Calculated properties

Q: What does DFT (r2SCAN) give for HfIrAu2 (P4/mmm)?
A: The formation enthalpy is -0.41 eV/atom.

Q: What does hybrid DFT (HSE06) give for MgVRh2 (P4/mmm) (remark: doubtful: it includes the strain energy of another functional's geometry)?
A: The formation enthalpy is -0.59 eV/atom.

Q: What does DFT (r2SCAN) give for cubic spinel Zn2GeO4?
A: The formation enthalpy is -1.71 eV/atom.

Q: What does mBEEF give for TiIrAl5 (P4/mmm)?
A: The formation enthalpy is -0.60 eV/atom.

Task: estimate the hybrid DFT (HSE06) result for InBaGeH (No. 156).
Answer: formation enthalpy -0.51 eV/atom

Task: estimate the DFT-PBEsol result for ZnReNb2 (No. 123).
Answer: formation enthalpy -0.08 eV/atom

Q: What does DFT (LDA) give for SnCsF2Br (No. 8)?
A: The formation enthalpy is -2.25 eV/atom.

Q: What does DFT (r2SCAN) give for PtSnSe4 (No. 10)?
A: The formation enthalpy is -0.19 eV/atom.

Q: What does DFT-PBEsol give for Co4MgTe2Se3 (No. 1)?
A: The formation enthalpy is -0.20 eV/atom.

Task: estimate the AM05 result for Ag2IrMg6 (No. 164).
Answer: formation enthalpy -0.13 eV/atom

Q: What does DFT (r2SCAN) give for NdTeF (No. 67) (remark: doubtful: it includes the strain energy of another functional's geometry)?
A: The formation enthalpy is -2.90 eV/atom.

Task: estimate the DFT (r2SCAN) result for In3B2As4Sb (No. 160).
Answer: formation enthalpy 0.17 eV/atom

Task: estimate the SCAN result for Ti5HfC6 (No. 164) (remark: doubtful: it includes the strain energy of another functional's geometry).
Answer: formation enthalpy -1.02 eV/atom

Task: estimate the SOGGA result for Mg2WPt3 (P4/mmm).
Answer: formation enthalpy -0.57 eV/atom

Q: What does vdW-DF3-opt1 give for Ga4BAs5 (I-4)?
A: The formation enthalpy is -0.24 eV/atom.

Q: What does DFT (LDA) give for BaKSb (No. 194)?
A: The formation enthalpy is -0.96 eV/atom.